VInPF6 (P3, No. 143) / GGA-PBEsol / polycrystalline shear modulus in the Voigt-Reuss-Hill approximation: 3.12 GPa / Young's modulus (Voigt–Reuss–Hill average): 7.82 GPa / elastic stiffness c11: 28.51 GPa / elastic stiffness c12: 8.31 GPa / elastic stiffness c13: 1.19 GPa / elastic stiffness c33: 1.67 GPa